Al2Ca (P63/mmc, No. 194)
functional: r2SCAN
g(EF): 0.14 per eV per atom

Mn2Ni9W (P4/mmm, No. 123)
functional: r2SCAN
g(EF): 0.55 per eV per atom

MnNbS5 (P21/m, No. 11)
functional: r²SCAN+rVV10
g(EF): 0.38 per eV per atom

Ag5Ga12Zn2 (C2/m, No. 12)
functional: r2SCAN
g(EF): 0.28 per eV per atom

Ca2Ge3Ni4 (Cmce, No. 64)
functional: r2SCAN
g(EF): 0.54 per eV per atom

AuSnV6 (Amm2, No. 38)
functional: r2SCAN
g(EF): 0.63 per eV per atom

CaYZn (I4mm, No. 107)
functional: r2SCAN
g(EF): 0.84 per eV per atom

Cu5Ni6Pt (Immm, No. 71)
functional: r2SCAN
g(EF): 0.85 per eV per atom